bare tungsten(110), reaction SiH2(NEt2)2 → SiH(NEt2)2* + H* (SiH2(NEt2)2 = bis(diethylamino)silane) at a full inhibitor layer of (dimethylamino)trimethylsilane (bound by SiMe3(NMe2) → SiC5H14N* + ½ H2; 2.0 per nm²), 1.48 nm² supercell by optB88-vdW//r2SCAN+rVV10 (remark: not checked against measurements; the inhibitors move aside, over an unknown barrier; the top may be a constrained point on the way into the layer) → apparent barrier (transition state vs. separated reactants) -0.26 eV, inhibitor-induced shift in transition-state energy (inhibited minus uninhibited surface, each at its best site) 3.04 eV
α-cristobalite SiO<sub>2</sub>(101) with a single-silanol surface concentration of 4.9 × 10¹⁴ cm⁻², reaction O-AlMe2* + OH → O-AlMe(OH)* + Me (ligand's substitution by a radical; following O-H* + AlMe3 → O-AlMe2* + CH4; the grafted Al is bonded to one O and one OH of the surface), 1.63 nm² supercell by r2SCAN+rVV10 (remark: not checked against measurements) → ΔE‡ relative to separated reactants -2.16 eV, reverse barrier (from an intermediate) 0.41 eV, effective barrier with desorption included (largest climb from any state to a later one along the reaction path) 0.21 eV
amorphous Si<sub>3</sub>N<sub>4</sub> with 4.3 NH<sub>2</sub> and 4.3 NH per 100 Å² of surface, reaction N-H* + MoOF4 → N-MoF4(OH)*, 1.16 nm² supercell by HSE06-D3(BJ)//r2SCAN+rVV10 (remark: r2SCAN+rVV10 missed its lab check on barriers; a higher saddle may lie on the way; its edge-sharing tetrahedra may be unusually reactive; one patch of a glass that a learned potential made; the saddle may be that of another motion; the slab has a lower form) → apparent barrier (transition state vs. separated reactants) -0.19 eV
bare Ru(0001), reaction Ru(EtCp)2 → C14H17Ru* + H* (by C-H scission; Ru(EtCp)2 = bis(ethylcyclopentadienyl)ruthenium) at a full inhibitor layer of acetylacetone (enol) (bound by Hacac → C5H7O2* + ½ H2; 2.5 per nm²), less one molecule per cell,, 1.57 nm² cell by optB88-vdW//r2SCAN+rVV10 (remark: not checked against measurements) → apparent barrier (transition state vs. separated reactants) -0.24 eV, activation barrier from the adsorbed state 0.97 eV, inhibitor-induced shift in transition-state energy (inhibited minus uninhibited surface, each at its best site) 1.43 eV, reaction energy to the adsorbed products, relative to the separated reactants -0.84 eV
OH-terminated amorphous Al<sub>2</sub>O<sub>3</sub> (7.2 OH nm⁻²), reaction O-[C3H9Si]* + Mo(NtBu)2(NMe2)2 → O-Mo(NtBu)2(NMe2)* + [C3H9Si]NMe2 (Mo(NtBu)2(NMe2)2 = bis(tert-butylimido)bis(dimethylamido)molybdenum) at a full inhibitor layer of (dimethylamino)trimethylsilane (bound by SiMe3(NMe2) + H* → SiC3H9* + C2H7N; 2.7 per nm²), 1.11 nm² supercell by r2SCAN+rVV10 (remark: not checked against measurements; one patch of a glass that a learned potential made; the slab has a lower form) → apparent barrier (transition state vs. separated reactants) 1.33 eV, reaction energy to the adsorbed products, relative to the separated reactants 0.47 eV, ΔE<sub>r</sub> for non-interacting reactants going to non-interacting products 0.78 eV
HfO<sub>2</sub> in non-crystalline form, reaction Hf-O + NH3 → Hf-NH2 + H-O of one molecule with one Hf-O bond, single typical site: bond length 2.04 Å, Hf under attack with 6 O neighbors, departing O with 3 Hf neighbors and angles to the bond of 103° and 140° by r2SCAN on r2SCAN+rVV10 geometries (remark: barely checked against measurements; a learned potential made the glass; other bonds change too; probably about 0.2 eV too low, to judge by coupled cluster on molecules; the search is unsure in glasses with a metal; the attacked bond doesn't fully break; counted from a lower form of the glass) → ΔE‡ (relative to the separated gas molecule and glass) 3.07 eV
bare TiN(100), reaction [CH3O]* + Ru(PhEt)(Et-chd) → [CH3O]Ru(PhEt)* + Et-chd (Ru(PhEt)(Et-chd) = (1-ethyl-1,4-cyclohexadiene)(ethylbenzene)ruthenium) at a full inhibitor layer of trimethoxy(propyl)silane (bound by Si(nPr)(OMe)3 → SiC5H13O2* + CH3O*; 1.7 per nm²), less one molecule per cell,, 1.78 nm² cell by optB88-vdW//r2SCAN+rVV10 (remark: not checked against measurements; a spectator ligand has slipped on or left its metal; from a constrained structure, not a true saddle) → apparent barrier (transition state vs. separated reactants) 1.52 eV, activation barrier from the adsorbed state 2.86 eV